Calculated properties

At the harmonic transition-state theory on RPBE//rev-vdW-DF2 level, the reaction Rh(EtCp)(chd)* → Rh(cyclo[C(CHCH3)CHCHCHCH])(chd)* + H* on Rh(211) precovered with 7.9 O per nm² (1.78 nm² cell, chd: 1,3-cyclohexadiene) (remark: the layer rearranges into a higher form than its reference, and a lower one may exist; an adsorbate's ring lies on the surface, and has nearly left its metal; may be too fast, as any rise to the separated fragments isn't counted; the reactant is unbound in this method, so this means little) shows a log10 of the forward rate constant in s⁻¹ (200 °C) of 3.9, a log10 of the forward rate constant in s⁻¹ (300 °C) of 5.5 and a log10 of the forward rate constant in s⁻¹ (400 °C) of 6.6.
At the harmonic transition-state theory on rev-vdW-DF2 level, the reaction Ir(cod)(Cp)* → Ir(Cp)* + cod* on Ir(111) precovered with 5.6 NH per nm² (1.61 nm² cell, cod: 1,5-cyclooctadiene) (remark: this method missed its lab check on clean surfaces' barriers; the layer has a lower arrangement that the search missed; the search may have missed a lower arrangement of the layer; DFT didn't follow the whole path; may be too fast, as any rise to the separated fragments isn't counted) shows a log10 of the forward rate constant in s⁻¹ (200 °C) of -9.5, a log10 of the forward rate constant in s⁻¹ (300 °C) of -5.4, a log10 of the forward rate constant in s⁻¹ (400 °C) of -2.5 and a log10 of the reaction probability per collision from the gas (300 °C, if the layer doesn't block it) of -14.7.
According to harmonic transition-state theory on rev-vdW-DF2, the reaction Al(C2H5)2(Cp)* → Al(C2H5)2* + (Cp)* on Al-terminated NiAl(100) (remark: this method missed its lab check on barriers; an adsorbate's ring lies on the surface, and has nearly left its metal; no saddle was found on the path) has a log10 of the forward rate constant in s⁻¹ (200 °C) of 11.3, a log10 of the forward rate constant in s⁻¹ (300 °C) of 12.0 and a log10 of the forward rate constant in s⁻¹ (400 °C) of 12.4.
At the harmonic transition-state theory on r2SCAN+rVV10//rev-vdW-DF2 level, MoO2I2(a) → MoOI2(a) + O(a) on the Mo(321) surface with a preadsorbed iodine density of 5.4 atoms/nm² (slab cell with a surface area of 1.11 nm²) (remark: the same calculation in rev-vdW-DF2 missed its lab check on clean surfaces' barriers; the layer rearranges into a higher form than its reference, and a lower one may exist; the barrier may be far too high, as the path may not begin at the reactant's lowest pose; may be too fast, as any rise to the separated fragments isn't counted) shows a log10 of the forward rate constant in s⁻¹ (200 °C) of 4.0, a log10 of the forward rate constant in s⁻¹ (300 °C) of 5.6 and a log10 of the forward rate constant in s⁻¹ (400 °C) of 6.7.
At the harmonic transition-state theory on optB88-vdW//rev-vdW-DF2 level, the AlH(CH3)2* + CuI* → AlH(CH3)2I* + Cu* reaction on the θ phase of CuAl2, (101) surface, Al/Cu-terminated (remark: the same calculation in rev-vdW-DF2 missed its lab check on barriers) shows a log10 of the forward rate constant in s⁻¹ (200 °C, per site at unit coverages) of 6.9, a log10 of the forward rate constant in s⁻¹ (300 °C, per site at unit coverages) of 7.8 and a log10 of the forward rate constant in s⁻¹ (400 °C, per site at unit coverages) of 8.5.
According to harmonic transition-state theory on optB88-vdW//rev-vdW-DF2, CHC* → CH* + C* on the Si/Ti-terminated C54-TiSi2(131) surface (a < b < c) (remark: the same calculation in rev-vdW-DF2 missed its lab check on barriers) has a log10 of the forward rate constant in s⁻¹ (200 °C) of -0.9, a log10 of the forward rate constant in s⁻¹ (300 °C) of 1.5 and a log10 of the forward rate constant in s⁻¹ (400 °C) of 3.2.
According to harmonic transition-state theory on rev-vdW-DF2, the reaction Al(EtCp)I* → Al(EtCp)* + I* on Al-terminated Ni2Al3(10-11) (remark: this method missed its lab check on barriers) has a log10 of the forward rate constant in s⁻¹ (200 °C) of 11.5, a log10 of the forward rate constant in s⁻¹ (300 °C) of 11.6, a log10 of the forward rate constant in s⁻¹ (400 °C) of 11.7 and a log10 of the backward rate constant in s⁻¹ (300 °C, per site at unit coverages) of 8.5.
According to harmonic transition-state theory on RPBE//rev-vdW-DF2, the reaction Si2H6* → SiH3SiH2* + H* on Si-terminated tetragonal MoSi2(112) precovered with 3.6 (Cp) per nm² (slab cell with a surface area of 1.65 nm²) (remark: the layer rearranges into a higher form than its reference, and a lower one may exist; the search may have missed a lower arrangement of the layer; the reactant is unbound in this method, so this means little) has a log10 of the forward rate constant in s⁻¹ (200 °C) of -4.7, a log10 of the forward rate constant in s⁻¹ (300 °C) of -1.9 and a log10 of the forward rate constant in s⁻¹ (400 °C) of 0.0.
According to harmonic transition-state theory on optB88-vdW//rev-vdW-DF2, the reaction Ni(acac)2* → Ni(CH3C(O)CHC(CH2)O)(acac)* + H* on Ni/Si-terminated NiSi(111) precovered with 2.6 H per nm² (1.54 nm² cell, acac: acetylacetonate) (remark: the same calculation in rev-vdW-DF2 missed its lab check on clean surfaces' barriers; may be too fast, as any rise to the separated fragments isn't counted) has a log10 of the forward rate constant in s⁻¹ (200 °C) of -1.6, a log10 of the forward rate constant in s⁻¹ (300 °C) of 0.7, a log10 of the forward rate constant in s⁻¹ (400 °C) of 2.4 and a log10 of the reaction probability per collision from the gas (300 °C, if the layer doesn't block it) of 0.0.
According to harmonic transition-state theory on rev-vdW-DF2, the reaction SiH4* → SiH3* + H* on Si-terminated HfSi(210) (axes b < c < a) (remark: this method missed its lab check on barriers) has a log10 of the forward rate constant in s⁻¹ (200 °C) of 11.7, a log10 of the forward rate constant in s⁻¹ (300 °C) of 11.9, a log10 of the forward rate constant in s⁻¹ (400 °C) of 12.1, a log10 of the backward rate constant in s⁻¹ (300 °C, per site at unit coverages) of 11.3 and a log10 of the reaction probability per collision from the gas (300 °C) of 0.0.
According to harmonic transition-state theory on rev-vdW-DF2, the reaction Al(CH3)(Cp)* → Al(CH3)* + (Cp)* on Al/Ru-terminated RuAl(110) (remark: this method missed its lab check on barriers; an adsorbate's ring lies on the surface, and has nearly left its metal) has a log10 of the forward rate constant in s⁻¹ (200 °C) of 12.0, a log10 of the forward rate constant in s⁻¹ (300 °C) of 12.2 and a log10 of the forward rate constant in s⁻¹ (400 °C) of 12.3.
According to harmonic transition-state theory on optB88-vdW//rev-vdW-DF2, the reaction HfCp(NH)* → Hf(Cp)* + NH* on Hf/N-terminated HfN(100) (remark: the same calculation in rev-vdW-DF2 missed its lab check on barriers) has a log10 of the forward rate constant in s⁻¹ (200 °C) of -12.3, a log10 of the forward rate constant in s⁻¹ (300 °C) of -7.9, a log10 of the forward rate constant in s⁻¹ (400 °C) of -4.8 and a log10 of the backward rate constant in s⁻¹ (300 °C, per site at unit coverages) of 9.1.
According to harmonic transition-state theory on rev-vdW-DF2, the reaction H2O* + O* → 2 OH* on Ni-terminated δ-Ni2Si(100) (axes b < a < c) precovered with 15.3 Si per nm² (slab cell with a surface area of 1.05 nm²) (remark: this method missed its lab check on clean surfaces' barriers; a lower minimum lies just before the saddle) has a log10 of the forward rate constant in s⁻¹ (200 °C, per site at unit coverages) of 13.0, a log10 of the forward rate constant in s⁻¹ (300 °C, per site at unit coverages) of 13.1 and a log10 of the forward rate constant in s⁻¹ (400 °C, per site at unit coverages) of 13.1.
At the harmonic transition-state theory on rev-vdW-DF2 level, SiHCl3* → SiHCl2* + Cl* on Ta-precovered, Si-terminated TaSi2(10-12) (17.7 Ta/nm²) (slab cell with a surface area of 1.53 nm²) (remark: this method missed its lab check on clean surfaces' barriers; an adsorbed state may be short-lived; it may split as it lands; the layer has a lower arrangement that the search missed; the saddle is mainly another motion than the bond's breaking; further bonds break past the saddle) shows a log10 of the forward rate constant in s⁻¹ (200 °C) of 12.7, a log10 of the forward rate constant in s⁻¹ (300 °C) of 12.7 and a log10 of the forward rate constant in s⁻¹ (400 °C) of 12.8.
At the harmonic transition-state theory on RPBE//rev-vdW-DF2 level, the reaction SiH3Cl* → SiH3* + Cl* on Co/Si-terminated CoSi(100) precovered with 3.4 CO per nm² (1.17 nm² cell) (remark: it may split as it lands; the barrier may be too high, as the path starts above the reactants' lowest state) shows a log10 of the forward rate constant in s⁻¹ (200 °C) of 6.7, a log10 of the forward rate constant in s⁻¹ (300 °C) of 7.7 and a log10 of the forward rate constant in s⁻¹ (400 °C) of 8.5.
According to harmonic transition-state theory on rev-vdW-DF2, the reaction Ru(EtCp)(dmpd)* + H* → Ru(dmpd)* + EtCpH* on Ru(10-11) (EtCpH: 1-ethylcyclopentadiene, dmpd: 2,4-dimethylpentadienyl) (remark: this method missed its lab check on barriers; the path may rise further; only an estimate, as no saddle converged) has a log10 of the forward rate constant in s⁻¹ (200 °C, per site at unit coverages) of 1.1, a log10 of the forward rate constant in s⁻¹ (300 °C, per site at unit coverages) of 3.4, a log10 of the forward rate constant in s⁻¹ (400 °C, per site at unit coverages) of 5.0 and a log10 of the backward rate constant in s⁻¹ (300 °C, per site at unit coverages) of -19.9.
At the harmonic transition-state theory on optB88-vdW//rev-vdW-DF2 level, the surface reaction CHCHCH* → C2H2* + CH* on η2 CuAl(001) (Al/Cu termination, b < c < a setting) (remark: the same calculation in rev-vdW-DF2 missed its lab check on barriers; the surface itself rearranges) shows a log10 of the forward rate constant in s⁻¹ (200 °C) of -9.2, a log10 of the forward rate constant in s⁻¹ (300 °C) of -5.3, a log10 of the forward rate constant in s⁻¹ (400 °C) of -2.6 and a log10 of the backward rate constant in s⁻¹ (300 °C, per site at unit coverages) of -1.6.
According to harmonic transition-state theory on optB88-vdW//rev-vdW-DF2, the reaction W(cyclo[CCHCHCHCH])* → W* + cyclo[CCHCHCHCH]* on W(110) (remark: the same calculation in rev-vdW-DF2 missed its lab check on barriers; an adsorbate's ring lies on the surface, and has nearly left its metal; no saddle, and the path may rise further) has a log10 of the forward rate constant in s⁻¹ (200 °C) of 7.8, a log10 of the forward rate constant in s⁻¹ (300 °C) of 8.6 and a log10 of the forward rate constant in s⁻¹ (400 °C) of 9.1.
According to harmonic transition-state theory on rev-vdW-DF2, the reaction Al(C2H5)2(CH3O)* → Al(C2H5)(CH3O)* + C2H5* on Al-terminated D0₂₃-ZrAl3(110) (remark: this method missed its lab check on barriers) has a log10 of the forward rate constant in s⁻¹ (200 °C) of 11.7, a log10 of the forward rate constant in s⁻¹ (300 °C) of 11.8, a log10 of the forward rate constant in s⁻¹ (400 °C) of 11.9, a log10 of the backward rate constant in s⁻¹ (300 °C, per site at unit coverages) of 9.3 and a log10 of the reaction probability per collision from the gas (300 °C) of 0.0.
At the harmonic transition-state theory on r2SCAN+rVV10//rev-vdW-DF2 level, the dissociation of adsorbed Si3H8 into adsorbed SiH3SiH2 and SiH3 on the Ru/Si-terminated (110) surface of CsCl-structured RuSi bearing 14.4 Si atoms per nm² (slab cell with a surface area of 0.97 nm²) (remark: the same calculation in rev-vdW-DF2 missed its lab check on clean surfaces' barriers) shows a log10 of the forward rate constant in s⁻¹ (200 °C) of 0.1, a log10 of the forward rate constant in s⁻¹ (300 °C) of 2.2, a log10 of the forward rate constant in s⁻¹ (400 °C) of 3.6 and a log10 of the reaction probability per collision from the gas (300 °C) of -10.3.
At the harmonic transition-state theory on RPBE//rev-vdW-DF2 level, the reaction AlH3(N(CH3)3)* → AlH2(N(CH3)3)* + H* on Al-terminated γ-TiAl(110) precovered with 8.8 CH3 per nm² (slab cell with a surface area of 1.37 nm²) (remark: the surface itself rearranges; the layer rearranges into a lower form than its reference; it may split as it lands; counts from the reactant's rearranged layer; the search may have missed a lower arrangement of the layer; may include a further rebuilding of the surface; the layer is metastable; may be too fast, as any rise to the separated fragments isn't counted) shows a log10 of the forward rate constant in s⁻¹ (200 °C) of 3.7, a log10 of the forward rate constant in s⁻¹ (300 °C) of 5.4 and a log10 of the forward rate constant in s⁻¹ (400 °C) of 6.6.